Calculated properties

compound	symmetry	system	theory	remark	result
amorphous mixed oxide of indium, gallium and zinc in the atomic proportions 5:1:3	-	O atom (neighbours Zn at 1.93 Å (which has 4 O), Zn at 1.97 Å (4 O), Zn at 1.98 Å (4 O), In at 2.40 Å (5 O); 3.06 Å from the defect) at an O vacancy (charge 0; the missing O was bonded to 3 In and 1 Zn; nearest metals Zn at 1.7 Å, In at 2.0 Å, In at 2.2 Å, In at 2.8 Å and Zn at 3.0 Å)	HSE06 ΔSCF on r2SCAN geometries	not checked against measurements; a learned potential made the glass; it may ionize in a larger cell	O 1s core-level binding energy shift relative to the O average in the defect-free film -0.51 eV
HfO₂/SiO₂ on s-Si₀.₇₅Ge₀.₂₅(001) (pseudomorphic to Si)	-	O atom (bonded to 2 Si at 1.65 to 1.66 Å with an angle of 144°; 5.8 Å from the defect's centre; 0.1 Å into the Si0.75Ge0.25 from the Si0.75Ge0.25/SiO2 interface at the channel's upper face) at interstitial H (charge 0; spin moment 1 μB; 1.4 Å into the amorphous SiO2 from the Si0.75Ge0.25/SiO2 interface at the channel's upper face) in a stack	HSE06 ΔSCF	atoms' shifts narrowly missed their lab check; one small model of the interface; the alloy is an ordered stand-in; the mean of any spin-split line; includes this model's interface dipole	O 1s binding energy shift with respect to the average peak position within the amorphous SiO₂ on top of the channel without the defect -1.02 eV
amorphous mixed oxide of indium, gallium and zinc in the atomic proportions 2:2:1	-	hydroxyl's O at interstitial H (charge +1)	r2SCAN ΔSCF	a learned potential made the glass; without the cell's charged background, about 0.2 eV higher per unit of positive charge; some sites include a lasting rearrangement of the glass	avg. ΔBE(O 1s) (4 sites bonded to 3 In, vs. mean O BE of the defect-free film) 1.07 eV
wurtzite beryllia	-	V_{O}-Li_{Be}, charge -1, atom: O with 3 Be at 1.58 Å and 1 Li at 1.83 Å, 1.8 Å from the defect	PBEsol ΔSCF on r2SCAN geometries	such values missed their lab check	binding-energy shift of the O 1s photoemission peak from its position in the defect-free material -1.50 eV
amorphous HfO2 on amorphous In2O3	-	O atom (bonded to 1 S at 1.51 Å and 2 Hf at 2.27 to 2.35 Å; bonded to the added S; 1.5 Å into the amorphous HfO2 from the interface) at an O vacancy with added S (charge +6; 2.2 Å into the amorphous HfO2 from the interface) in a stack	HSE06 ΔSCF	atoms' shifts narrowly missed their lab check; one small model of the interface; includes a wider rearrangement of the stack	O 1s binding energy shift with respect to the same atom without the defect 3.95 eV
Hf₀.₅Zr₀.₅O₂ on Si(001) with an interfacial SiO₂ layer	-	O atom (bonded to 1 Si at 1.63 Å and 1 Hf at 1.97 Å with an angle of 142°; 0.8 Å from the defect's centre; 0.8 Å into the amorphous SiO2 from the SiO2/Hf0.5Zr0.5O2 interface nearest the channel's lower face) at an O vacancy (charge 0; 0.8 Å into the amorphous SiO2 from the SiO2/Hf0.5Zr0.5O2 interface nearest the channel's lower face) in a stack	r2SCAN ΔSCF on HSE06 geometries	atoms' shifts narrowly missed their lab check; one small model of the interface; atoms move off their sites	O 1s binding energy shift with respect to the average peak position within the amorphous SiO₂ on top of the channel without the defect -1.06 eV
HfO₂ on Si(001) with an interfacial SiO₂ layer	-	O atom (bonded to 3 Hf at 2.09 to 2.17 Å; 4.8 Å from the defect's centre; 3.3 Å into the amorphous HfO2 from the SiO2/HfO2 interface nearest the channel's upper face) at an O vacancy (charge 0; 2.7 Å into the amorphous HfO2 from the SiO2/HfO2 interface nearest the channel's upper face) in a stack	r2SCAN ΔSCF on HSE06 geometries	atoms' shifts narrowly missed their lab check; one small model of the interface	O 1s binding energy shift with respect to the same atom without the defect -0.03 eV
a-HfO₂-coated WS₂ monolayer	-	O atom (bonded to 3 Hf at 2.04 to 2.51 Å; 1.9 Å from the defect's centre; 2.8 Å into the amorphous HfO2 from the interface) at an O vacancy (charge +2; 2.1 Å into the amorphous HfO2 from the interface) in a stack	r2SCAN ΔSCF on HSE06+D3(BJ) geometries	atoms' shifts narrowly missed their lab check; one small model of the interface; includes a wider rearrangement of the stack	O 1s chemical shift from the average binding energy in the bulk-like region of the amorphous HfO₂ in the absence of the defect 0.44 eV
amorphous In-Ga-Zn oxide (In:Ga:Zn = 4:1:1)	-	O atom (neighbours In at 2.12 Å (which has 6 O), In at 2.16 Å (6 O), In at 2.17 Å (6 O), In at 2.26 Å (5 O)), defect-free, quenched sample 5	r2SCAN ΔSCF	not checked against measurements; a learned potential made the glass	O 1s core-level binding energy shift relative to the O average in the defect-free film 0.10 eV
amorphous gallium zinc oxide with an atomic Ga:Zn ratio of 5:1	-	O atom (neighbours Ga at 1.87 Å (which has 5 O), Ga at 1.89 Å (6 O), Ga at 1.99 Å (4 O); 3.58 Å from the defect) at interstitial H (charge -1; as H on metal; nearest metals Ga at 1.6 Å, Zn at 2.0 Å, Ga at 3.1 Å, Zn at 3.1 Å and Zn at 3.2 Å)	r2SCAN ΔSCF	not checked against measurements; a learned potential made the glass; usually not the lowest form at this charge; includes a lasting rearrangement of the glass; without the cell's charged background, about 0.2 eV higher per unit of positive charge	O 1s core-level binding energy shift relative to the O average in the defect-free film -0.70 eV
(1̄11)-oriented monoclinic HfO₂ after surface hydroxylation (2.3 × 10¹⁴ terminal and 2.3 × 10¹⁴ bridging OH groups/cm²)	-	O atom (bonded to C and Si) of intact adsorbed SiPh(OMe)3, coverage 0.76 per nm²	PBEsol ΔSCF on r2SCAN+rVV10 geometries	not checked against measurements	core-level O 1s binding-energy shift (relative to O bonded to C and Si in gaseous SiPh(OMe)3, 1.42 and 1.63 Å from its heavy neighbours) -1.24 eV
amorphous gallium zinc oxide with an atomic Ga:Zn ratio of 1:1	-	O atom (neighbours Ga at 1.89 Å (which has 5 O), Ga at 1.91 Å (5 O), Zn at 2.09 Å (4 O), Zn at 2.32 Å (5 O); 3.71 Å from the defect) at an O vacancy (charge +2; the missing O was bonded to 1 Ga and 3 Zn; nearest metals Ga at 2.1 Å, Zn at 2.7 Å, Zn at 2.8 Å, Zn at 2.9 Å and Ga at 3.2 Å)	r2SCAN ΔSCF	not checked against measurements; a learned potential made the glass; includes a lasting rearrangement of the glass; without the cell's charged background, about 0.2 eV higher per unit of positive charge	O 1s core-level binding energy shift relative to the O average in the defect-free film -0.02 eV
MgO (magnesia)	-	Li_{Mg}-Al_{Mg}, charge 0, atom: O with 1 Al at 1.93 Å, 4 Mg at 2.06 to 2.22 Å and 1 Li at 2.18 Å, 1.9 Å from the defect	PBEsol ΔSCF on r2SCAN geometries	such values missed their lab check	binding-energy shift of the O 1s photoemission peak from its position in the defect-free material 0.07 eV
amorphous HfO2 on amorphous InGaZn4O7	-	O atom (bonded to 1 Zn at 1.95 Å and 2 Hf at 2.05 to 2.16 Å; 4.1 Å from the defect's centre; at the interface) at an O vacancy with added 2 H (charge +4; 1.2 Å into the amorphous InGaZn4O7 from the interface) in a stack	r2SCAN ΔSCF on HSE06 geometries	atoms' shifts narrowly missed their lab check; one small model of the interface; includes a wider rearrangement of the stack; the passivant doesn't stay bonded at the defect	core-level O 1s binding-energy shift (relative to the mean line inside the atom's own layer without the defect) -0.17 eV
amorphous In-Zn oxide (In:Zn = 1:5)	-	O atom (of a hydroxyl; neighbours Zn at 2.01 Å (which has 4 O), Zn at 2.14 Å (4 O), In at 2.49 Å (6 O); H at 0.976 Å; 0.98 Å from the defect) at interstitial H (charge +1; as a hydroxyl; nearest metals Zn at 2.4 Å, Zn at 2.4 Å, Zn at 2.6 Å, Zn at 2.6 Å and In at 2.7 Å)	HSE06 ΔSCF on r2SCAN geometries	a learned potential made the glass; without the cell's charged background, about 0.2 eV higher per unit of positive charge	O 1s core-level binding energy shift relative to the O average in the defect-free film 1.95 eV
(0001)-oriented hexagonal La₂O₃ with a hydroxylated surface carrying 10.0 OH sites per nm²	-	surface O atom (bonded to H and 2 La, and to Ti of the adsorbate; 0.1 Å above the adsorbate-free surface's top heavy atom) beside the adsorbed product of the step O-H* + Ti(NMe2)4 → O-Ti(NMe2)3* + HNMe2, coverage 0.83 per nm²	r2SCAN ΔSCF on r2SCAN+rVV10 geometries	its lab check passed, but had no case like this; one of several forms of this termination; the surface is metastable, as it has a lower form; the substrate's O line converged slowly; the product may have lower forms; a little less sure, as it converged slowly	oxygen 1s core-electron binding energy shift (ΔCEBE) from the same level in the substrate 2.47 eV; O 1s XPS shift due to final-state effects, measured from the substrate's own peak 1.14 eV
amorphous HfO2 on amorphous SiO2	-	O atom (bonded to 1 O at 1.44 Å and 2 Hf at 2.14 Å; 2.5 Å from the defect's centre; 1.0 Å into the amorphous HfO2 from the interface) at interstitial O (charge 0; 0.7 Å into the amorphous SiO2 from the interface) in a stack	r2SCAN ΔSCF on HSE06 geometries	atoms' shifts narrowly missed their lab check; one small model of the interface; includes a wider rearrangement of the stack; atoms move off their sites	O 1s chemical shift from the average binding energy in the bulk-like region of the amorphous HfO₂ in the absence of the defect 2.45 eV
Al₂O₃/4H-SiC(0001)	-	O atom (bonded to 3 Al at 1.80 to 1.95 Å; 4.8 Å from the defect's centre; 4.0 Å into the amorphous Al2O3 from the interface at the C face (000-1) of 4H-SiC) at an O vacancy (charge -1; spin moment 1 μB; 1.8 Å into the amorphous Al2O3 from the interface at the C face (000-1) of 4H-SiC) in a stack	r2SCAN ΔSCF on HSE06 geometries	atoms' shifts narrowly missed their lab check; one small model of the interface; the mean of any spin-split line	O 1s binding energy shift with respect to the same atom without the defect -0.19 eV
amorphous gallium zinc oxide with an atomic Ga:Zn ratio of 2:1	-	O atom (neighbours Ga at 1.84 Å (which has 4 O), Ga at 1.84 Å (5 O), Zn at 2.05 Å (4 O)), defect-free, quenched sample 5	HSE06 ΔSCF on r2SCAN geometries	not checked against measurements; a learned potential made the glass	O 1s core-level binding energy shift relative to the O average in the defect-free film 0.04 eV
ZrSiO₄ (zirconium orthosilicate)	#141	Hᵢ-La_{Zr}, charge 0, atom: O with 1 H at 0.99 Å, 1 Si at 1.70 Å, 1 Zr at 2.37 Å and 1 La at 2.59 Å, 1.0 Å from the defect	HSE06 ΔSCF on r2SCAN geometries	such values missed their lab check	binding-energy shift of the O 1s photoemission peak from its position in the defect-free material 2.39 eV
amorphous gallium zinc oxide with an atomic Ga:Zn ratio of 1:2	-	O atom (neighbours Ga at 1.89 Å (which has 4 O), Zn at 1.99 Å (4 O), Zn at 2.00 Å (4 O), Zn at 2.05 Å (4 O); 3.89 Å from the defect) at an O vacancy holding one H (charge +1; as H on metal; the missing O was bonded to 1 Ga and 3 Zn; nearest metals Ga at 1.8 Å, Zn at 2.3 Å, Zn at 2.4 Å, Zn at 2.5 Å and Zn at 3.6 Å)	LAK ΔSCF on r2SCAN geometries	not checked against measurements; a learned potential made the glass; without the cell's charged background, about 0.2 eV higher per unit of positive charge	O 1s core-level binding energy shift relative to the O average in the defect-free film -0.11 eV
amorphous In-Ga oxide (In:Ga = 3:1)	-	O atom (neighbours In at 2.12 Å (which has 5 O), In at 2.21 Å (5 O), In at 2.21 Å (6 O), In at 2.23 Å (6 O); 2.67 Å from the defect) at an O vacancy (charge 0; the missing O was bonded to 4 In; nearest metals In at 1.8 Å, In at 2.0 Å, In at 2.4 Å, In at 2.6 Å and In at 3.3 Å)	r2SCAN ΔSCF	not checked against measurements; a learned potential made the glass; it may ionize in a larger cell	O 1s core-level binding energy shift relative to the O average in the defect-free film -0.01 eV
amorphous In-Ga-Zn oxide (In:Ga:Zn = 1:2:1)	-	O atom (neighbours Ga at 1.78 Å (which has 4 O), Ga at 1.80 Å (4 O); 3.77 Å from the defect) at an O vacancy (charge 0; the missing O was bonded to 1 In and 2 Ga; nearest metals Ga at 1.4 Å, Ga at 1.5 Å, In at 3.3 Å, In at 3.4 Å and Ga at 3.5 Å)	r2SCAN ΔSCF	not checked against measurements; a learned potential made the glass; includes a lasting rearrangement of the glass	O 1s core-level binding energy shift relative to the O average in the defect-free film -0.52 eV
baddeleyite (zirconium dioxide)	-	Cr_{Zr}, charge +2, atom: O with 1 Cr at 1.67 Å and 2 Zr at 2.40 to 2.47 Å, 1.7 Å from the defect	PBEsol ΔSCF on r2SCAN geometries	such values missed their lab check; metastable, as the same atoms form a lower defect; the ground state's spin is unsure; less sure, as charge may have moved towards the hole	O 1s XPS chemical shift vs. the equivalent site in the defect-free crystal 1.44 eV; ΔEB(O 1s) relative to the perfect-crystal O site average 1.22 eV
sandwich of m-phase HfO₂(010) between molybdenum (110) slabs (oxygen content raised by 5.6 atoms per nm²)	-	O atom (bonded to 1 Hf at 1.97 Å and 2 Mo at 1.98 to 2.08 Å; 3.0 Å from the defect's centre; 1.3 Å outside the electrode's outer plane) at interstitial O (3.8 Å into the monoclinic HfO2(010) from the electrode's outer plane) in a stack	PBEsol ΔSCF on r2SCAN geometries	atoms' shifts narrowly missed their lab check; one small model of the interface; includes a wider rearrangement of the stack; atoms move off their sites	O 1s binding energy shift with respect to the same atom without the defect -0.25 eV; initial-state O 1s binding energy shift relative to the same atom in the defect-free structure 0.42 eV; core-hole screening contribution to the O 1s shift with respect to the same atom in the absence of the defect -0.67 eV
amorphous In-Zn oxide (In:Zn = 1:1)	-	O atom (neighbours Zn at 1.94 Å (which has 4 O), Zn at 2.02 Å (4 O), In at 2.17 Å (6 O), In at 2.47 Å (4 O); 3.9 Å from the defect) at an O vacancy holding one H (charge -1; as H on metal; the missing O was bonded to 1 In and 2 Zn; nearest metals Zn at 1.7 Å, In at 1.9 Å, Zn at 2.0 Å, Zn at 3.1 Å and Zn at 3.4 Å)	r2SCAN ΔSCF	not checked against measurements; a learned potential made the glass; it may ionize in a larger cell; metals trap two of the electrons, and in HSE06 such forms are almost never as stable as charge +1; without the cell's charged background, about 0.2 eV higher per unit of positive charge	O 1s core-level binding energy shift relative to the O average in the defect-free film -0.43 eV
bare Pt(111) surface	-	O atom (in OH; bonded to H, and to 2 Pt of the surface) of the adsorbed product of the step H2O → OH* + H* (H2O dissociates at a bond to H), coverage 0.94 per nm²	RPBE ΔSCF on r2SCAN+rVV10 geometries	not checked against measurements; the program warned about the relaxation's electronic state; the product may have lower forms	EB(O 1s) + Φ(adsorbate-free surface) − EB(O 1s of O bonded to 2 H in gas-phase H₂O) -3.91 eV
orthorhombic-phase (100) Hf₀.₅Zr₀.₅O₂ on top of a-SiO₂	-	O atom (bonded to 1 Si at 1.70 Å, 1 Hf at 2.11 Å and 1 Zr at 2.24 Å; 2.4 Å from the defect's centre; 0.4 Å into the orthorhombic Hf0.5Zr0.5O2 from the interface) at an O vacancy with 2 La in place of Zr and Hf beside it (charge 0; 0.8 Å into the orthorhombic Hf0.5Zr0.5O2 from the interface) in a stack	PBEsol ΔSCF on HSE06 geometries	atoms' shifts narrowly missed their lab check; one small model of the interface; the alloy is an ordered stand-in	ΔEB(O 1s) relative to the mean defect-free o-Hf₀.₅Zr₀.₅O₂ line 1.07 eV; initial-state effect on the O 1s core-level shift relative to the mean O 1s line of defect-free orthorhombic Hf₀.₅Zr₀.₅O₂ 0.58 eV; final-state contribution to the O 1s core-level shift relative to the average line inside defect-free orthorhombic Hf₀.₅Zr₀.₅O₂ 0.49 eV
amorphous HfO₂ on an amorphous InGa₃Zn₂O₈ substrate	-	O atom (bonded to 2 Ga at 1.81 to 1.88 Å and 1 Zn at 1.93 Å; 3.2 Å from the defect's centre; 5.6 Å into the amorphous InGa3Zn2O8 from the other interface) at an O vacancy with added N (charge -1; 6.2 Å into the amorphous InGa3Zn2O8 from the interface) in a stack	PBEsol ΔSCF on HSE06 geometries	atoms' shifts narrowly missed their lab check; one small model of the interface; includes a wider rearrangement of the stack	O 1s chemical shift from the average binding energy in the bulk-like region of the amorphous InGa₃Zn₂O₈ in the absence of the defect -0.32 eV; initial-state component of the O 1s binding-energy shift, referenced to the average peak position inside the pristine a-InGa₃Zn₂O₈ -0.49 eV; final-state shift ΔEFS(O 1s) vs. the mean line inside a-InGa₃Zn₂O₈ without the defect 0.17 eV
bare Pd(111) surface	-	O atom (bonded to H and C, and to Pd of the surface) of intact adsorbed EtOH, coverage 0.95 per nm²	PBEsol ΔSCF on r2SCAN+rVV10 geometries	not checked against measurements	core-level O 1s binding-energy shift (relative to O bonded to H and C in gaseous EtOH, after adding the adsorbate-free surface's work function) -1.16 eV
Al2O3 on Si(001)	-	O atom (bonded to 2 Si at 1.65 Å with an angle of 149°; 3.5 Å from the defect's centre; 0.2 Å into the Si from the interface) at an O vacancy (charge 0; 2.8 Å into the amorphous Al2O3 from the interface) in a stack	r2SCAN ΔSCF on HSE06 geometries	atoms' shifts narrowly missed their lab check; one small model of the interface; includes this model's interface dipole	O 1s chemical shift from the average binding energy in the bulk-like region of the amorphous Al₂O₃ in the absence of the defect -0.37 eV
amorphous mixed oxide of indium, gallium and zinc in the atomic proportions 1:1:4	-	O atom (neighbours Zn at 1.99 Å (which has 4 O), Zn at 2.07 Å (3 O), In at 2.11 Å (5 O), In at 2.22 Å (6 O); 3.22 Å from the defect) at an O vacancy (charge 0; the missing O was bonded to 4 Zn; nearest metals Zn at 1.6 Å, Zn at 1.7 Å, Zn at 1.8 Å, Zn at 1.8 Å and Ga at 3.5 Å)	HSE06 ΔSCF on r2SCAN geometries	not checked against measurements; a learned potential made the glass	O 1s core-level binding energy shift relative to the O average in the defect-free film 0.06 eV